Computed values

| crystal | symmetry | case | method | result |
|---|---|---|---|---|
| KFeO6I | P312 | at 5 GPa | r²SCAN | max. atomic spin moment m_s 1.793 Bohr magnetons |
| Ga₂B₂As₃Sb | P3m1, No. 156 | - | AM05 | calculated bandgap energy 0.00 eV |